{"formula": "cubic GePtSr", "sg": "P213, no. 198", "xc": "r2SCAN", "⟨q_Bader⟩(Sr) [e]": 1.42, "⟨q_Bader⟩(Pt) [e]": -1.38, "⟨q_Bader⟩(Ge) [e]": -0.04}
{"formula": "hexagonal MgRhSr", "sg": "P-62m, no. 189", "xc": "r2SCAN", "⟨q_Bader⟩(Sr) [e]": 1.22, "⟨q_Bader⟩(Mg) [e]": 1.31, "⟨q_Bader⟩(Rh) [e]": -2.53}